Simulation summary

PBEsol gives a (010)-oriented surface of Cd<sub>3</sub>MgS<sub>2</sub>Se<sub>2</sub> (Cm) (8.4 Å film) a mean NN distance of 2.481 Å, a slab thickness d between the centres of the outermost atoms of 6.917 Å and a minimum atomic pair distance r<sub>min</sub> of 2.380 Å.
PBEsol gives a (11-20)-oriented surface of GaAgNBr (R3m) (10.0 Å film) a mean NN distance of 2.089 Å, a slab thickness d between the centres of the outermost atoms of 11.78 Å and a minimum atomic pair distance r<sub>min</sub> of 1.851 Å.
LDA gives a (010)-oriented surface of SnGeSiN<sub>4</sub> (P2<sub>1</sub>/m) (6.2 Å film) a mean NN distance of 1.753 Å, a slab thickness d between the centres of the outermost atoms of 5.212 Å and a minimum atomic pair distance r<sub>min</sub> of 1.631 Å.
PBE predicts that a (110)-oriented surface of Heusler InCu<sub>2</sub>Lu (Fm-3m) (9.3 Å film) has a mean NN distance of 2.801 Å, a slab thickness d between the centres of the outermost atoms of 7.274 Å and a minimum atomic pair distance r<sub>min</sub> of 2.773 Å.
PBEsol predicts that the (111) surface of Cu2O (Pn-3m) (7.3 Å film) has a mean NN distance of 1.826 Å, a slab thickness d between the centres of the outermost atoms of 6.135 Å and a minimum atomic pair distance r<sub>min</sub> of 1.809 Å.
PBEsol gives a (010)-oriented surface of Au<sub>2</sub>O<sub>3</sub> (Fdd2) (9.6 Å film) a mean NN distance of 1.969 Å, a slab thickness d between the centres of the outermost atoms of 8.393 Å and a minimum atomic pair distance r<sub>min</sub> of 1.942 Å.
PBEsol gives a (100)-oriented surface of AgNaO<sub>2</sub> (C2/m) (11.2 Å film) a mean NN distance of 2.093 Å, a slab thickness d between the centres of the outermost atoms of 8.982 Å and a minimum atomic pair distance r<sub>min</sub> of 1.996 Å.
PBEsol gives a (100)-oriented surface of Ru<sub>2</sub>YSi<sub>2</sub> (I4/mmm) (8.3 Å film) a mean NN distance of 2.486 Å, a slab thickness d between the centres of the outermost atoms of 6.226 Å and a minimum atomic pair distance r<sub>min</sub> of 2.327 Å.
PBEsol gives the (100) surface of FePdAs2Se2 (P21) (17.5 Å film) (remark: doubtful) a mean NN distance of 2.333 Å, a slab thickness d between the centres of the outermost atoms of 15.95 Å and a minimum atomic pair distance r<sub>min</sub> of 2.240 Å.
PBE gives a (100)-oriented surface of GaIn<sub>5</sub>Pt<sub>3</sub> (I-4m2) (6.8 Å film) a mean NN distance of 2.711 Å, a slab thickness d between the centres of the outermost atoms of 4.972 Å and a minimum atomic pair distance r<sub>min</sub> of 2.567 Å.
PBE+D3(BJ) gives a 2D form of Ti<sub>4</sub>S<sub>4</sub>TeSe<sub>3</sub> (P3m1) (3 layers) a mean NN distance of 2.464 Å, a thickness d from the bottommost to the topmost atom of 15.12 Å and an avg. interlayer spacing of 5.913 Å.
PBEsol gives a (10-10)-oriented surface of VPtSi (P6<sub>3</sub>/mmc) (7.3 Å film) a mean NN distance of 2.363 Å, a slab thickness d between the centres of the outermost atoms of 5.931 Å and a minimum atomic pair distance r<sub>min</sub> of 2.313 Å.
PBE predicts that the (010) surface of Hf2WTiC4 (C2/m) (4.8 Å film) has a mean NN distance of 2.138 Å, a slab thickness d between the centres of the outermost atoms of 3.328 Å and a minimum atomic pair distance r<sub>min</sub> of 2.053 Å.
PBEsol predicts that a (110)-oriented surface of B2 RuHf (11.3 Å film) has a mean NN distance of 2.717 Å, a slab thickness d between the centres of the outermost atoms of 9.086 Å and a minimum atomic pair distance r<sub>min</sub> of 2.630 Å.
PBE predicts that a (010)-oriented surface of Al<sub>2</sub>GaIn<sub>2</sub>P<sub>5</sub> (Cm) (6.0 Å film) has a mean NN distance of 2.400 Å, a slab thickness d between the centres of the outermost atoms of 4.616 Å and a minimum atomic pair distance r<sub>min</sub> of 2.335 Å.
PBEsol gives a slab cut parallel to the (101) plane of CuO (about 8 Å thick, with S for the outermost O) a mean NN distance of 1.941 Å, a thickness d from the bottommost to the topmost atom of 7.489 Å and a d<sub>NN</sub> between a substituted site and the rest of the film of 2.114 Å.